Simulation summary

crystal & symmetry & system & theory & workfunction [eV] \\
\hline
BaMg5Sn2 & Immm & (130) surface & r2SCAN & 3.44 \\
BiCuOTe (101) surface & P4/nmm, no. 129 & - & r2SCAN & 3.61 \\
TiW7 (112) surface & P4/mmm, no. 123 & - & r2SCAN & 4.81 \\
Er2MgSi2 & P4/mbm & (110) surface & r2SCAN & 3.39 \\
Zr3Ga5 (112) surface & Cmcm, no. 63 & - & r2SCAN & 4.44 \\
ZrRhGa (30-32) surface & P-62m, no. 189 & - & r2SCAN & 4.08 \\
La5Si3 & P63/mcm & (0001) surface & r2SCAN & 2.14 \\
Nb2V & I4/mmm & (001) surface & r2SCAN & 3.66 \\
SrMg5Sn2 (130) surface & Immm, no. 71 & - & r2SCAN & 3.61 \\
TiNb2C2 (10-1) surface & C2/c, no. 15 & - & r2SCAN & 3.84 \\
BaSrPb6 (20-25) surface & R-3m, no. 166 & - & r2SCAN & 3.17 \\
ThNiAs2 & P4/nmm & (111) surface & r2SCAN & 3.60 \\
Cu2GeTe3 & Imm2 & (100) surface & r²SCAN+rVV10 & 5.01 \\
Y2Ga7 (001) surface & C2/m, no. 12 & - & r2SCAN & 4.72 \\
Hf4GaC2 (0001) surface & P6_3/mmc, no. 194 & - & r2SCAN & 4.69 \\
D03 Fe3Al (210) surface & - & - & r2SCAN & 4.31 \\
ThCuAs2 (112) surface & P4/nmm, no. 129 & - & r2SCAN & 3.97 \\
BaTaO3 & Pm-3m & (210) surface & r2SCAN & 2.13 \\
Mn3FeCo4 & P4/mmm & (104) surface & r2SCAN & 4.43 \\
SrPd2Si2 (102) surface & I4/mmm, no. 139 & - & r2SCAN & 3.15 \\
Mn4FeGa3 (10-12) surface & P-31m, no. 162 & - & r2SCAN & 4.44 \\
Co6GaSn (112) surface & P4/mmm, no. 123 & - & r2SCAN & 4.78 \\
Hf3AlC (010) surface & Cmcm, no. 63 & - & r2SCAN & 3.93 \\
Ca3Hg (010) surface & Pnma, no. 62 & - & r2SCAN & 2.58 \\
TiMo & Cmmm & (010) surface & r2SCAN & 4.69 \\
Hf2ZnN & Cmcm & (021) surface & r2SCAN & 3.90 \\
Hf2TiN2 (20-1) surface & C2/m, no. 12 & - & r2SCAN & 3.07 \\
YCu2Si2 (102) surface & I4/mmm, no. 139 & - & r2SCAN & 3.62 \\
FeCo6Ga3 (10-2) surface & P2_1/m, no. 11 & - & r2SCAN & 4.75 \\
Co6GaGe (101) surface & P4/mmm, no. 123 & - & r2SCAN & 4.74 \\
Lu5Ga3 (0001) surface & P6_3/mcm, no. 193 & - & r2SCAN & 3.11 \\
SrAu2Al2 (105) surface & I4/mmm, no. 139 & - & r2SCAN & 3.29 \\